Compound & Case & Functional & Mixing enthalpy ΔH_mix with respect to SnGePI and SnGePBr in the same 2D structure [meV atom⁻¹] \\
\hline
Sn2Ge2P2IBr & 2D sheet & DFT (r2SCAN) & 1.337 \\